{"formula": "Ba1 Bi4 Cs4 Sr3", "sg": "I4̄2m", "xc": "HSE06", "volume per atom [Å^3/atom]": 52.0}
{"formula": "Hf1 Pt1 S4", "sg": "P3̄m1", "case": "+2% (0001) biaxial strain", "xc": "optB88-vdW", "volume per atom [Å^3/atom]": 21.3}
{"formula": "As4 B1 Ga1 In2", "sg": "Pmm2", "xc": "PBEsol", "volume per atom [Å^3/atom]": 22.7}
{"formula": "HfSnPt2Se8", "sg": "P2/m", "case": "+1.2% uniaxial strain along [100]", "xc": "LDA", "volume per atom [Å^3/atom]": 22.0}